Calculated properties

At the r2SCAN+rVV10 level, face-centered cubic Au (110) on orthorhombic perovskite NdScO₃ (100), fit 2 (remark: this method failed a lab check: work of separation) shows a work of separation per unit area of 1.12 J/m².
At the r2SCAN+rVV10 level, rhombohedral Al₂O₃ (011̄2) on orthorhombic SrCaGe (100), fit 2 shows a work of separation per unit area of 1.02 J/m², a shortest interfacial contact distance of 2.41 Å and an interface dipole barrier of 0.996 eV.
According to r2SCAN+rVV10 with HSE06 band edges, Fd-3m Ti2C(100) on F-43m AlSb(100) (remark: this method failed a lab check: a barrier's change between two metals on one substrate) has an electron barrier height of 0.808 eV and a hole barrier height of 0.746 eV.
At the r2SCAN+rVV10 level, cubic Ir (100) on monoclinic SrNb₂O₆ (010), fit 4 (remark: this method failed a lab check: work of separation) shows a work of separation per unit area of 1.43 J/m².
According to r2SCAN+rVV10, P42/mnm TaO2(110) on Pbcn Mo2C(111) has a work of separation per unit area of 2.36 J/m², a shortest interfacial contact distance of 2.09 Å and a junction contact potential of 0.123 eV.
According to r2SCAN+rVV10, cubic ZnSe (111)B on trigonal Pr₂O₂Se (0001), fit 3 has a work of separation per unit area of 1.04 J/m², a shortest interfacial contact distance of 1.86 Å and an interface dipole barrier of 0.285 eV.
According to r2SCAN+rVV10, I4/mmm Sr3Ti2O7(001) on P-62m CaP(10-10) has a work of separation per unit area of 0.841 J/m², a shortest interfacial contact distance of 2.36 Å and an interface dipole barrier of -1.68 eV.
According to r2SCAN+rVV10 with HSE06 band edges, the cubic ZnS (111)A/hexagonal Si₃N₄ (0001) interface has a valence band offset (ZnS relative to Si₃N₄) of -1.06 eV and a conduction band offset (ZnS relative to Si₃N₄) of -3.45 eV.
According to r2SCAN meta-GGA, the (110) surface of CaCuGe2 (space group Cmcm) has a vacuum work function of 3.15 eV.
At the r2SCAN+rVV10 with HSE06 band edges level, orthorhombic YGe (001)/B1 MgO (100) (remark: this method failed a lab check: a barrier's change between two metals on one substrate) shows an electron barrier height of 2.41 eV and a hole barrier height of 4.29 eV.
According to r2SCAN meta-GGA, tetragonal TaGa (space group P4/mmm) has a volume per atom of 16.3 A^3/atom.
At the r2SCAN+rVV10 level, orthorhombic GeSe (100) on tetragonal Nd₂O₂Te (101) shows a work of separation per unit area of 0.680 J/m², a shortest interfacial contact distance of 1.81 Å and an interface dipole barrier of 1.48 eV.
At the r2SCAN+rVV10 with HSE06 band edges level, the cubic GaSb (110)/cubic FeSi (110) interface, fit 3 shows a valence band offset (GaSb relative to FeSi) of 0.321 eV and a conduction band offset (GaSb relative to FeSi) of -0.521 eV.
At the r2SCAN+rVV10 with HSE06 band edges level, the orthorhombic SrCO₃ (001)/rhombohedral Ba₃Nb₂O₈ (0001) interface shows a valence band offset (SrCO₃ relative to Ba₃Nb₂O₈) of -0.0190 eV and a conduction band offset (SrCO₃ relative to Ba₃Nb₂O₈) of 0.193 eV.
According to r2SCAN+rVV10, B1 NaH (100) on tetragonal CuGaSe₂ (101) has a work of separation per unit area of 0.612 J/m², a shortest interfacial contact distance of 1.56 Å and an interface dipole barrier of -1.65 eV.
At the r2SCAN+rVV10 with HSE06 band edges level, cubic PdCu₃ (100)/rhombohedral MgCN₂ (011̄2) (remark: this method failed a lab check: a barrier's change between two metals on one substrate) shows an electron barrier height of 2.73 eV and a hole barrier height of 2.29 eV.
At the r2SCAN+rVV10 level, P-6m2 MoP(10-11) on Pmn21 AgCd2GaS4(010) shows a shortest interfacial contact distance of 2.48 Å and an interface dipole barrier of -0.896 eV.
At the r2SCAN+rVV10 with HSE06 band edges level, the orthorhombic AgCuS (100)/trigonal Se (101̄0) interface shows a valence band offset (AgCuS relative to Se) of 0.617 eV and a conduction band offset (AgCuS relative to Se) of 0.171 eV.
At the r2SCAN+rVV10 level, MAX-phase Ti₂GaN (0001) on 4H SiC (101̄0) (remark: this method failed a lab check: work of separation) shows a work of separation per unit area of 4.66 J/m².
According to r2SCAN meta-GGA, Pt3Sb on amorphous Al2O3 (remark: a learned potential made the glass; this method failed a lab check: effective work function on HfO₂) has an eWF of 4.97 eV.
At the r2SCAN+rVV10 level, cubic CsBr (110) on rhombohedral AlF₃ (101̄4) shows a work of separation per unit area of 0.434 J/m², a shortest interfacial contact distance of 2.45 Å and an interface dipole barrier of -1.72 eV.
According to r2SCAN+rVV10, face-centered cubic Al (110) on cubic CsF (110), fit 4 has a shortest interfacial contact distance of 1.78 Å and an interface dipole barrier of 3.61 eV.
According to r2SCAN+rVV10, orthorhombic K₂PtS₂ (001) on tetragonal CuInS₂ (101) has a work of separation per unit area of 0.383 J/m², a shortest interfacial contact distance of 3.00 Å and an interface dipole barrier of -2.77 eV.
At the r2SCAN meta-GGA level, orthorhombic HfTaB₂ (space group Amm2) shows a volume per atom of 12.0 A^3/atom.
At the r2SCAN+rVV10 level, NaCl-type LiI (100) on cubic Si (100) shows a shortest interfacial contact distance of 2.60 Å and an interface dipole barrier of -1.23 eV.
At the r2SCAN+rVV10 level, cubic LaMg (100) on cubic TaC (100) shows a work of separation per unit area of 1.94 J/m², a shortest interfacial contact distance of 2.60 Å and a junction contact potential of -1.07 eV.
According to r2SCAN+rVV10, trigonal CaI₂ (0001) on trigonal AgScSe₂ (101̄0), fit 2 has a work of separation per unit area of 0.199 J/m², a shortest interfacial contact distance of 3.75 Å and an interface dipole barrier of -0.283 eV.
At the r2SCAN+rVV10 with HSE06 band edges level, the cubic Ge (111)/orthorhombic YCuS₂ (001) interface shows a valence band offset (Ge relative to YCuS₂) of 1.70 eV and a conduction band offset (Ge relative to YCuS₂) of -0.282 eV.
At the r2SCAN meta-GGA level, a Pb contact on BAs (001) shows an interfacial energy of 0.547 J/m².
At the r2SCAN+rVV10 level, rhombohedral LiCoO₂ (0001) on hexagonal MoTe₂ (0001) shows a work of separation per unit area of 0.505 J/m², a shortest interfacial contact distance of 2.83 Å and an interface dipole barrier of -2.18 eV.
At the r2SCAN+rVV10 level, Fm-3m Al(100) on Cmc21 Ca3Ti2O7(100) shows a shortest interfacial contact distance of 1.82 Å and an interface dipole barrier of 2.77 eV.
According to r2SCAN+rVV10 with HSE06 band edges, the orthorhombic BaCu₂S₂ (001)/orthorhombic LaScO₃ (111) interface has a valence band offset (BaCu₂S₂ relative to LaScO₃) of 2.20 eV and a conduction band offset (BaCu₂S₂ relative to LaScO₃) of -1.61 eV.